1. MgAl2GeN4 [Pm, no. 6]: PBEsol on HSE06 bands with spin–orbit coupling direction-averaged μ_e at 300 K 669.6 cm²/Vs, μ_p at 300 K (isotropic average) 10.73 cm²/Vs
2. ScCoC2 [Amm2, no. 38], at the lattice parameters of YCoC2: HSE06 hybrid DFT computed energy gap 0.00 eV
3. BiTeF [P63mc], +2% biaxial strain in the (0001) plane: DFT (PBEsol) minimum optical phonon frequency ω_min at the Γ point (imaginary modes negative) 11.24 cm⁻¹, mean high-frequency relative permittivity 9.716, long-wavelength index of refraction (isotropic average) 3.117
4. Nb2WMo9 [Immm, no. 71]: r2SCAN meta-GGA (remark: doubtful) excess enthalpy over a mechanical mixture of Immm NbMo3 and Immm WMo3 -3.296 meV atom⁻¹
5. PbGe2S6 [Fdd2]: r2SCAN meta-GGA formation energy per atom -0.32 eV/atom
6. Ca4GeAs [P4/mmm, no. 123]: PET-OMat-S (machine-learned potential) c44 17.89 GPa, isotropic Poisson ratio (VRH) 0.225, longitudinal sound speed in the polycrystalline material 4.952 km/s, S-wave velocity of the polycrystalline material 2.951 km/s, Debye temperature derived from elastic moduli 313.0 K
7. rubidium hexafluorotantalate(V) [Fm-3m, no. 225]: evGW0@r2SCAN computed direct band gap 11.97 eV
8. BaLuCuSe3 [Cmcm]: DFT (PBEsol) minimum optical phonon frequency ω_min at the Γ point (imaginary modes negative) 44.93 cm⁻¹